- intermetallic Nb5Cu (P4/mmm, no. 123): BEEF-vdW atomic volume 17.3 Å³/atom
- intermetallic Hf3Sn (Pm-3n, no. 223), on the lattice of Nb3Sn: GGA-PBEsol bulk modulus 207 GPa
- intermetallic Ti2CoMg (F-43m, no. 216): HSE (remark: doubtful) theoretical band gap E_g 0.00 eV
- Y3Co2Pb3 (C2/m): MS1 average DOS within approximately ±0.2 eV of the Fermi level 0.624 states/eV per atom